DFT results

## hydroxylated monoclinic HfO2(-111), with 2.3 terminal OH and 2.3 bridging OH per nm², C atom (in C7H11HfN; bonded to H, 2 C and Hf; one of 5 alike) of the adsorbed product of the step O-H* + O-Hf(C5H5)(NMe2)2* → (O)2Hf(C5H5)(NMe2)* + HNMe2 (earlier: HfCp(NMe2)3 binds at O-H and loses NMe2 as HNMe2), coverage 0.76 per nm²
HSE06 ΔSCF on r2SCAN+rVV10 geometries results
remark: not checked against measurements; the product may have lower forms
core-level C 1s binding-energy shift (relative to C bonded to H, 2 C and Hf in gaseous HfCp(NMe2)3): -0.41 eV

## bare α-Al2O3(0001), C atom (bonded to 3 C and Ru; one of 2 alike) of intact adsorbed Ru(EtCp)2, coverage 0.73 per nm²
r2SCAN ΔSCF on r2SCAN+rVV10 geometries results
remark: not checked against measurements
core-level C 1s binding-energy shift (relative to C bonded to 3 C and Ru in gaseous Ru(EtCp)2): 0.40 eV
initial-state part of the C 1s shift (relative to C bonded to 3 C and Ru in gaseous Ru(EtCp)2): 1.13 eV
final-state (screening) part of the C 1s shift (relative to C bonded to 3 C and Ru in gaseous Ru(EtCp)2): -0.73 eV

## In2O3(111) (bixbyite, clean surface), C atom (in C2H3O2; bonded to 2 O and C) of reacted acetic acid (split into C2H3O2 (on In) and H (on O)), 0.56 nm⁻² coverage
HSE06 ΔSCF on r2SCAN+rVV10 geometries results
remark: not checked against measurements; other products may be lower; less sure, as electrons probably drifted into a level that the hole pulls down
core-level C 1s binding-energy shift (relative to C bonded to 2 O and C in gaseous AcOH): -1.27 eV

## bare a-InGaZnO4, C atom (in C2H5; bonded to 2 H and C, and to Ga of the surface) of reacted GaEt3 (split into C4H10Ga (on O) and C2H5 (on Ga)), 0.86 nm⁻² coverage
HSE06 ΔSCF on r2SCAN+rVV10 geometries results
remark: not checked against measurements; one small patch, and a learned potential made the glass; other products may be lower
core-level C 1s binding-energy shift (relative to C bonded to 2 H, C and Ga in gaseous GaEt3): -0.05 eV

## bare Ir(111) surface, C atom (in CH3N; bonded to 3 H and N) of the adsorbed product of the step NMe2* → NMe* + CH3* (earlier: NMe2 is adsorbed alone), 0.98 nm⁻² coverage
PBEsol ΔSCF on r2SCAN+rVV10 geometries results
remark: not checked against measurements; the product may have lower forms
core-level C 1s binding-energy shift (relative to C bonded to 3 H and N in gaseous HNMe2, after adding the adsorbate-free surface's work function): -0.78 eV

## bare β-Ga2O3 (010) surface, C atom (in C5HF6O2; bonded to O and 2 C, and to O of the surface) of reacted hexafluoroacetylacetone (enol) (split into C5HF6O2 (on Ga and O) and H (on O)), 0.73 nm⁻² coverage
r2SCAN ΔSCF on r2SCAN+rVV10 geometries results
remark: not checked against measurements; the surface is metastable, as it has a lower form; other products may be lower
core-level C 1s binding-energy shift (relative to C bonded to O and 2 C in gaseous Hhfac, 1.23, 1.43 and 1.54 Å from its heavy neighbours): -0.27 eV
initial-state part of the C 1s shift (relative to C bonded to O and 2 C in gaseous Hhfac, 1.23, 1.43 and 1.54 Å from its heavy neighbours): 1.01 eV
final-state (screening) part of the C 1s shift (relative to C bonded to O and 2 C in gaseous Hhfac, 1.23, 1.43 and 1.54 Å from its heavy neighbours): -1.28 eV

## AlN(10-10) with one NH2 on each surface Al atom and one H on each surface N atom, C atom (in C4H10AlO; bonded to 3 H and Al) of the adsorbed product of the step N-H* + AlMe2(OiPr) → N-AlMe(OiPr)* + CH4, 1.08 nm⁻² coverage
PBEsol ΔSCF on r2SCAN+rVV10 geometries results
remark: not checked against measurements; the product may have lower forms
core-level C 1s binding-energy shift (relative to C bonded to 3 H and Al in gaseous AlMe2(OiPr)): -1.75 eV

## Si(110) with a full monolayer of H, one bound to each top Si atom, C atom (in C5H9O2; bonded to 3 H and C; one of 2 alike) of reacted acetylacetone (enol) (turned into C5H9O2 (with H from the slab, on Si)), 0.80 nm⁻² coverage
HSE06 ΔSCF on r2SCAN+rVV10 geometries results
remark: not checked against measurements; other products may be lower
core-level C 1s binding-energy shift (relative to C bonded to 3 H and C in gaseous Hacac, 1.50 Å from its heavy neighbour): -1.44 eV